Calculated properties

We ran GGA-PBEsol on Sn4GeS4Se (Cm) and found that its lattice parameter along the a axis is 6.968 Å, its unit cell dimension b is 4.036 Å and its unit cell dimension c is 16.75 Å.